First-principles data

| formula | space group | system | theory | remark | result |
|---|---|---|---|---|---|
| wurtzite AlN | - | Sb substituting for Al, in the q = -2 charge state | r2SCAN meta-GGA | - | minimum principal value of the onsite force-constant tensor Φii of the antimony atom 14.6 eV/Å²; Sb self-force constant in the principal direction of intermediate stiffness 15.4 eV/Å²; largest eigenvalue of the on-site force-constant matrix of Sb 15.5 eV/Å² |
| zinc-blende AlP | F-43m | Sb substituting for Al, charge-neutral | HSE06 hybrid DFT | from a small supercell, whose images affect the defect strongly; rough, as an atom is too loosely held to be harmonic; the force constants are rough | onsite force constant Φii of the antimony atom along any direction 9.4 eV/Å² |
| wurtzite InN | - | Sb substituting for In, in the q = +2 charge state | r2SCAN meta-GGA | - | minimum principal value of the onsite force-constant tensor Φii of the antimony atom 25.7 eV/Å²; Sb self-force constant in the principal direction of intermediate stiffness 26.8 eV/Å²; largest eigenvalue of the on-site force-constant matrix of Sb 26.8 eV/Å² |
| zinc indium gallium oxide (ZnInGaO4) | R3m | Sb substituting for Ga, ordered structure, +2 charge state | DFT (PBEsol) | its small supercell probably lowers the symmetry | onsite force constant Φii of the antimony atom along any direction 38.0 eV/Å² |
| magnesium oxide (MgO) | Fm-3m | Sb substituting for Mg, in the q = +1 charge state | r2SCAN meta-GGA | - | onsite force constant Φii of the antimony atom along any direction 18.3 eV/Å² |
| monoclinic ZrO2 | P21/c | Sb on Zr's site, charge +1 | HSE06 hybrid DFT | - | minimum principal value of the onsite force-constant tensor Φii of the antimony atom 27.4 eV/Å²; Sb self-force constant in the principal direction of intermediate stiffness 35.9 eV/Å²; largest eigenvalue of the on-site force-constant matrix of Sb 36.8 eV/Å² |
| wurtzite GaN | - | Sb substituting for Ga, in the q = +2 charge state | HSE06 hybrid DFT | - | minimum principal value of the onsite force-constant tensor Φii of the antimony atom 32.1 eV/Å²; Sb self-force constant in the principal direction of intermediate stiffness 34.8 eV/Å²; largest eigenvalue of the on-site force-constant matrix of Sb 34.8 eV/Å² |
| c-BN | - | Sb substituting for B, charge-neutral | HSE06 hybrid DFT | from a small supercell, whose images affect the defect strongly | minimum principal value of the onsite force-constant tensor Φii of the antimony atom 36.4 eV/Å²; Sb self-force constant in the principal direction of intermediate stiffness 53.4 eV/Å²; largest eigenvalue of the on-site force-constant matrix of Sb 53.4 eV/Å² |
| corundum (Al2O3) | - | Sb substituting for Al, net charge -2, off-centre Sb in the optimised geometry | r2SCAN meta-GGA | - | minimum principal value of the onsite force-constant tensor Φii of the antimony atom 16.7 eV/Å²; Sb self-force constant in the principal direction of intermediate stiffness 28.0 eV/Å²; largest eigenvalue of the on-site force-constant matrix of Sb 28.0 eV/Å² |
| cubic BAs | F-43m | Sb substituting for B, in the q = +2 charge state | r2SCAN meta-GGA | - | onsite force constant Φii of the antimony atom along any direction 20.0 eV/Å² |
| zinc-blende GaAs | F-43m | Sb substituting for Ga, q = +1, 1 unpaired spin | DFT (PBEsol) | from a small supercell, whose images affect the defect strongly | minimum principal value of the onsite force-constant tensor Φii of the antimony atom 9.2 eV/Å²; Sb self-force constant in the principal direction of intermediate stiffness 9.3 eV/Å²; largest eigenvalue of the on-site force-constant matrix of Sb 9.3 eV/Å² |